First-principles data

Task: estimate the rev-vdW-DF2//r²SCAN+rVV10 result for the etch step (*O)SiF3 + HF(g) + NH3(g) → *OH + NH3(g) + SiF4(g) (HF breaking the last Si-O back bond, with NH3 as the proton's relay; once the site has reacted with 1 HF) on α-quartz SiO2(0001) with 9.7 F per nm² (1.44 nm² cell) (remark: r2SCAN+rVV10 missed its lab check on barriers; a barrierless path may exist).
Answer: reaction barrier with an intermediate as the reference 0.76 eV, transition-state energy relative to the separated reactants -0.31 eV, reverse activation energy relative to the adsorbed products 0.99 eV and largest forward energy span between any two states of the reaction profile, including desorption 1.11 eV

Task: estimate the RPBE//r²SCAN+rVV10 result for the reaction PH3(g) → PH2* + H* (dissociative adsorption; PH2 goes to the Ga atom and H to the N atom) at two bonded surface atoms (bare Ga and bare N) on clean GaN(10-10) (1.32 nm² cell) (remark: r2SCAN+rVV10 missed its lab check on barriers).
Answer: activation energy with respect to the adsorbed reactant 0.77 eV, transition-state energy relative to the separated reactants 0.36 eV and reverse reaction barrier 2.11 eV

Task: estimate the r²SCAN+rVV10 result for the reaction CH3* + H* → CH4(g) (recombinative desorption) at two bonded surface atoms (Al-CH3 and As-H) on otherwise clean GaAs(110) (1.35 nm² cell) (remark: this method missed its lab check on barriers; a higher saddle may lie on the way).
Answer: activation energy 1.42 eV and reverse activation energy from the adsorbed products 1.50 eV

Q: What does HSE06-D3(BJ)//r²SCAN+rVV10 give for the reaction Bi (second layer) + Si (top layer) → Bi (top layer) + Si (second layer) (direct exchange between the top two layers; the two bonded atoms swap places directly, with no adatom or vacancy to help) on clean Si(001)-2x1 with its in-plane lattice constant changed by +3.0% (lateral cell area of 2.51 nm²) (remark: not checked against measurements; a bare dimer is flat rather than buckled in some state; its electronic state is in doubt; on this stretched face a flat dimer may be lower)?
A: The reaction barrier starting from an intermediate, E_act is 0.76 eV and the reverse reaction barrier is 1.85 eV.

Task: estimate the rev-vdW-DF2//r²SCAN+rVV10 result for the etch step *Zn + *SH + HI(g) → *Zn-I + H2S(g) (HI turning SH into H2S) on cubic (zinc-blende) ZnS(110) with one H2S per top Zn, 1/3 dissociated as SH + H (A = 1.22 nm² per surface cell) (remark: not checked against measurements; a higher saddle may lie on the way; no saddle was found).
Answer: ETS − EIS 0.36 eV

Q: What does HSE06-D3(BJ)//r²SCAN+rVV10 give for the ligand transfer F* + SiCl3(CH3) → Cl* + SiFCl2(CH3), which hands Cl to a top La atom (originally bonded to 9 F) on LaF3 surface with (0001) orientation (A = 1.33 nm² per surface cell) (remark: r2SCAN+rVV10 missed its lab check on barriers; other bonds change too)?
A: The ETS − EIS is 0.22 eV, the transition-state energy relative to the separated reactants is -0.49 eV, the reverse activation energy from the adsorbed products is 0.94 eV and the effective activation energy Ea,eff (largest uphill climb from any state to a later one, desorption included) is 0.77 eV.

Q: What does rev-vdW-DF2//r²SCAN+rVV10 give for the ligand transfer F* + SnCl4 → Cl* + SnFCl3, which hands Cl to a top In atom (originally bonded to 6 F) on InF3 surface with (01-12) orientation (A = 1.17 nm² per surface cell) (remark: r2SCAN+rVV10 missed its lab check on barriers; a higher saddle may lie on the way; a lower path may exist; the barrier may be largely the molecule's release from another site; the saddle may be that of another motion)?
A: The reaction barrier with respect to the adsorbed reactant is 0.85 eV, the transition-state energy relative to the separated reactants is -0.35 eV and the backward barrier from an intermediate is 0.44 eV.

Task: estimate the RPBE//r²SCAN+rVV10 result for the etch step (*Ge)(*GeH)2Ge• + CH3Cl(g) → (*Ge)(*GeH)2GeCl + CH3(g) (the dangling bond taking Cl from CH3Cl) on Ge(110), with one H on each top Ge atom (1.36 nm² cell) (remark: r2SCAN+rVV10 missed its lab check on barriers; semilocal DFT tends to lower or remove radicals' barriers).
Answer: reaction barrier measured from the adsorbed initial state 0.58 eV, transition-state energy relative to the separated reactants 0.67 eV, reverse activation energy relative to the adsorbed products 0.28 eV and largest forward energy span between any two states of the reaction profile, including desorption 0.67 eV

Task: estimate the RPBE//r²SCAN+rVV10 result for the reaction Si-H* + Ti(OMe)4 → Si-Ti(OMe)3* + MeOH (ligand exchange on a hydrogen-ended surface) on H-saturated Si(100)-2×1 (two H per dimer, one on each Si) (lateral cell size 1.18 nm²) (remark: not checked against measurements).
Answer: ΔE‡ relative to the adsorbed reactants 1.25 eV, transition-state energy relative to the separated reactants 1.75 eV, reverse activation energy relative to the adsorbed products 0.57 eV and maximum rise in energy from any state to a later one on the full reaction and desorption profile 1.75 eV

Q: What does RPBE//r²SCAN+rVV10 give for the etch step *Ga + *AsH + HF(g) + HF(g) → *Ga-F + *AsH-H + HF(g) (HF splitting its H-F bond over Ga and AsH, with a second HF as the proton's relay) on (2×2) GaAs(100) capped by As dimers, one H per dimer (A = 1.28 nm² per surface cell) (remark: not checked against measurements)?
A: The reaction barrier with respect to the adsorbed reactant is 1.15 eV, the transition-state energy relative to the separated reactants is 0.83 eV and the reverse activation energy from the adsorbed products is 1.08 eV.

Task: estimate the r²SCAN+rVV10 result for the reaction In(CH3)2* → InCH3* + CH3* (decomposition of an adsorbed fragment; the group's CH3 moves to a surface Ga atom that is three or more bonds from its site, and its In atom bonds to a surface Ga atom that is bonded to its site) at two bonded surface atoms (Ga-CH3 and Sb-In(CH3)2) on otherwise bare GaSb(110) (lateral cell area of 1.58 nm²) (remark: this method missed its lab check on barriers; the surface rearranged as it relaxed).
Answer: activation energy 1.20 eV and reverse reaction barrier 0.99 eV

Task: estimate the RPBE//r²SCAN+rVV10 result for the reaction NH3(g) + CH3* → NH2* + CH4(g) (exchange with a surface group; the molecule's H atom bonds to the surface group's C atom, and the rest of the molecule stays on the surface) at a surface Ga atom on otherwise clean GaN(10-10) with one Mg atom in the nearest like top site that isn't bonded to the site (H adsorbed on a neighbouring N atom, 1.32 nm² slab cell) (remark: not checked against measurements).
Answer: activation energy with respect to the adsorbed reactant 1.56 eV, transition-state energy relative to the separated reactants 0.62 eV and reverse activation energy from the adsorbed products 1.11 eV